lanthanum iron palladium antimonide (LaFePdSb2) (#11) | r²SCAN | electrons per atom (filled shells, La 5d): 2.2 | band centre from the Fermi level (filled shells, La 5d): -2.57 eV | electrons per atom (filled shells, La 4f): 0.2 | band centre from the Fermi level (filled shells, La 4f): -1.66 eV | electrons per atom (filled shells, Fe 3d): 6.8 | band centre from the Fermi level (filled shells, Fe 3d): -2.46 eV
Cs2LiAmCl6 (Fm-3m) | r2SCAN+rVV10 | effective density of valence states at 300 K: 6.8e+20 per cm³ | distance to the next valence band of its spin: 0.00 eV | distance to the valence top of the other spin: 1.52 eV